DFT results

We ran MACE-MPA-0 (machine-learned potential) on Mo_Nb in FeNb4P [P4/mcc] (1 out of 16) and found that its substitution energy is 0.29 eV. We ran r2SCAN+rVV10 on Mn4WNb5 [P4/mmm] (remark: doubtful: it includes the strain energy of another functional's geometry) and found that its formation energy is 0.00 eV per atom. We ran r2SCAN meta-GGA on the (110) Pt3Ba2 surface [Cmce] (4.9 Å thick) and found that its surface energy is 0.92 J/m². We ran r2SCAN+SOC on As_Te (site 3 of 3) in a sheet of Zr2HfSe3Te3 (1 out of 9) (remark: doubtful: it includes the strain energy of another functional's geometry) and found that its substitution energy is 0.88 eV.